Simulation summary

According to PET-OMAD-S (machine-learned potential), BaZn2Bi2 (P-3m1) has a volume of 30.3 Å^3/atom.
At the MACE-MPA-0 (machine-learned potential) level, Hf4WCN4 (I4mm) (remark: without LO-TO splitting) shows an ω_max(Γ) of 531 cm^-1.
At the rVV10 level, C30H18 (P21/c) (P = 4 GPa) (remark: doubtful) shows a mh* (harmonic average over directions) of 0.884 m_e.
At the r²SCAN+SOC level, Hf2Ti2NbN5 (R-3m) (under biaxial strain of -1.2% in the (0001) plane) shows a DOS near EF (about ±0.2 eV) of 0.341 states/eV per atom.
According to LMBJ, K5AgAs2 (R-3m) (in the Rb5AgAs2 lattice) has an electron effective mass of 0.28 m_e.
According to HSE06, Au2InSn (P4/mmm) has a volume of 21.3 Å^3/atom.
At the r2SCAN level, Ag3Bi2 (C2/m) (remark: doubtful) shows an angle between the a and c axes of the conventional cell of 117.2 degrees.
According to PET-MAD-S 1.6 (machine-learned potential), WMo5N3 (P3m1) (under biaxial strain of +1% in the (0001) plane) has a volume of 12.1 Å^3/atom.
According to evGW0@r²SCAN, Mg8SSe7 (P3m1) (under biaxial strain of -1.5% in the (0001) plane) has a calculated min. direct gap of 4.505 eV.
According to r²SCAN+rVV10, BPH5Br (Cmc21) has a volume of 13.9 Å^3/atom.
According to BEEF-vdW, Pd7Cu2 (C2/m) has a volume of 15.1 Å^3/atom.
According to PBEsol, NbVO5 (P4/nmm) has a calculated min. direct gap of 1.690 eV.